DFT results

A Ga atom (with a share of the trapped electrons; neighbours O at 1.84, 1.89 and 2.03 Å; nearest metal Ga at 2.57 Å; 1.54 Å from the defect) at an O vacancy (charge 0; the missing O was bonded to 3 Ga; nearest metals Ga at 1.4 Å, Ga at 1.5 Å, Ga at 2.3 Å, Ga at 2.7 Å and Ga at 3.4 Å) in indium gallium oxide (amorphous, 1 In per 5 Ga) was studied in DFT-r2SCAN (remark: a learned potential made the glass; includes a lasting rearrangement of the glass), where its increase in s-electron count within the atomic sphere relative to the same atom without the defect equals 0.10.